First-principles data

In-doped wurtzite GaN with In on 16.7% of cation sites, (0001) film at +2% biaxial strain, one quasi-random Ga40In8N48 cell, uniform polarization reversal through the layered hexagonal structure by LDA (remark: the same calculation in r2SCAN+rVV10 missed its lab check; real films switch at far lower fields) -> intrinsic coercive field from the maximum slope of the switching path, forward 36.9 MV/cm, intrinsic Ec from the steepest slope of the path (backward) 37.0 MV/cm
cubic Sc2O3 (Ia-3), N on O's site next to interstitial H, in its lowest form at each charge by r2SCAN (remark: the pair may not be bound; the supercell may bias an open shell's anisotropy; not checked against measurements) -> lowest principal value of the defect elastic dipole, q = +3, Fermi energy at the valence-band maximum (expansion positive) 5.6 eV, second-largest principal value of the elastic dipole tensor Pij at q = +3 with the Fermi level at the valence band edge (positive sign for expansion) 11.0 eV, largest principal value of the elastic dipole tensor in charge state +3 with the Fermi level at the VBM (positive for lattice expansion) 17.1 eV
amorphous In-Ga oxide (In:Ga = 2:1), Ga atom (neighbours O at 1.85, 1.90 and 1.98 Å; H at 1.57 Å; nearest metal Ga at 3.10 Å; 1.57 Å from the defect) at interstitial H (charge -1; as H on metal; nearest metals Ga at 1.6 Å, In at 2.5 Å, In at 2.8 Å, In at 3.0 Å and Ga at 3.2 Å) by r2SCAN (remark: not checked against measurements; a learned potential made the glass; usually not the lowest form at this charge; without the cell's charged background, about 0.2 eV higher per unit of positive charge; with the core hole its sign may differ) -> ΔEB(Ga 1s, initial state) with respect to the pristine-film Ga average -0.18 eV, ΔEB(Ga 1s, initial state) with respect to the same site in the defect-free cell -0.60 eV
single Cr adatom on clean tetragonal W2N(001) (β-Mo2N structure) by RPBE (remark: the same calculation in r2SCAN+rVV10 missed its lab check on metal adatoms; the adatom is metastable, as it's lower once it enters or rearranges the surface; the surface is metastable, as it has a lower form) -> energy of adsorption from the free atom (negative for stable adsorption) -2.340 eV
hexagonal gallium(III) nitride, F_i-Ca_Ga pair, charge -2, Cs symmetry, atom: the defect's F, with 2 Ga, 1 Ca and 4 N as neighbours by r2SCAN (remark: further local modes may be missing) -> single-atom spring constant k_max along the stiffest direction with all other atoms clamped 17.8 eV/Å², intermediate principal value of the onsite force-constant tensor Φii (all other atoms clamped) 13.7 eV/Å², self-force constant along the softest principal axis with the rest of the lattice frozen 10.6 eV/Å²
Ir(111) with a quarter monolayer of O adsorbed at fcc hollows in a (2×2) pattern, intact adsorbed SF4, coverage 0.98 per nm² by r2SCAN on r2SCAN+rVV10 geometries (remark: at best metastable, as a reacted form is lower) -> work function of the adsorbate-covered surface 5.72 eV
Ge dangling bond (back-bonds to two Ge and one Si) near the interface of SiO2 on strain-relaxed Si0.25Ge0.75(001), 0.5 Å into the Si0.25Ge0.75 from interface 2, total charge 0, reaction: Ge• + H2O → Ge-OH + H by LC-ωPBE (remark: one path at one site in one model; the released atom ends up bonded, not free; an end point may not be fully relaxed; more than one step, with one saddle converged; not checked against measurements) -> forward barrier height 2.01 eV
rhombohedral barium titanium oxide, Sb_Ti defect, with the pure elements as reservoirs by HSE06 (remark: a hybrid suits this metal reservoir poorly; not checked against measurements) -> formation energy ΔEf with the Fermi level at the center of the bandgap 5.17 eV, q minimizing the formation energy E_f(q) at EF = Eg/2 above the VBM 1 e, E_form at the VBM (q = +1) 3.09 eV, E_form at the VBM (q = 0) 6.59 eV